| Crystal | Case | Method | Remark | Defect level (+1/0) above EV of a-SiO₂ [eV] | Trap level (+1/0) below EC of a-SiO₂ [eV] | ε(0/-1) − E_VBM, 4H-SiC [eV] | 0/-1 transition level below the CBM of 4H-SiC [eV] | Defect level (0/-1) above EV of a-SiO₂ [eV] | Trap level (0/-1) below EC of a-SiO₂ [eV] |
|---|---|---|---|---|---|---|---|---|---|
| C interstitial near the SiO₂/4H-SiC(11̄00) interface | 3.9 Å into the 4H-SiC from interface 1, bonded to 1 C + 2 Si at charge +2, bonded to 1 C + 3 Si at charge -2 | HSE06 | one site in one model; this method missed its lab check | 3.54 | 3.93 | 2.50 | 0.63 | 4.66 | 2.82 |